Computed values

r2SCAN meta-GGA run on Y7B [C2/m, no. 12] (remark: the magnetic order is undecided) finished: largest atomic moment = 0.45 μB, magnetisation = 0.19 T, size of the spin polarisation at Fermi level = 8 %, lead of parallel spins over the best other order = -1 meV per magnetic atom
r2SCAN meta-GGA run on VRu8Si7 [Pm-3m, no. 221] finished: net magnetic moment = 0.00 μB/atom
r2SCAN meta-GGA run on Ag2OF [Pnna, no. 52] finished: volume = 14.4 Å³/atom
r2SCAN meta-GGA run on Ba3SrZn2Ir2O12 [Pn-3m, no. 224] finished: calculated band gap = 0.59 eV
r2SCAN+rVV10 run on AgZn3ScSe5 [Pm, no. 6] finished: density = 5.37 g/cm³, energy above competing phases = 98 meV/atom, cohesive energy = 3.51 eV/atom, states at Fermi level = 0.21 per eV per atom
r2SCAN meta-GGA run on CoPdCu6 [Fm-3m, no. 225] finished: formation energy = 0.03 eV/atom
r2SCAN meta-GGA run on Mn2AlSn3Si3 [I4/mmm, no. 139] finished: formation energy = -0.08 eV/atom
r2SCAN meta-GGA run on Pt2ZnAl [I4/mmm, no. 139] finished: shear modulus = 79.2 GPa, Young's modulus = 211 GPa
r2SCAN+DMFT at 600 K run on CoFe3N4 [P-43m, no. 215], double counting: following, bands: r2scan, kelvin: 600 finished: magnetic ions' share of the states at the poorer edge of the gap by DMFT, taken as 0 if there is no gap or a wide band sets it = 0.00 %
r2SCAN meta-GGA run on Y2MgO4 [Pbam, no. 55] finished: volume = 12.3 Å³/atom
r2SCAN+rVV10 run on GaSnTaO6 [P2/c] finished: density = 7.75 g/cm³, energy above competing phases = 65 meV/atom, cohesive energy = 5.97 eV/atom
r2SCAN meta-GGA run on Bi4TeS5 [P2_1/m, no. 11] finished: density = 6.46 g/cm³, energy above competing phases = 5 meV/atom, cohesive energy = 3.02 eV/atom
r2SCAN+rVV10 run on ZrSnSiO6 [Cccm, no. 66] finished: volume = 11.2 Å³/atom
r2SCAN meta-GGA run on Ga5Ge2Bi [Cm, no. 8] finished: volume = 25.4 Å³/atom
r2SCAN+rVV10 run on CoRhBi [Cmcm, no. 63] finished: largest atomic moment = 2.17 μB, magnetisation = 0.00 T, size of the spin polarisation at Fermi level = 0.00 %, lead of parallel spins over the best other order = -5 meV per magnetic atom
HSE06 hybrid DFT run on BaZr2O5 [Cmmm] finished: calculated least direct gap = 4.54 eV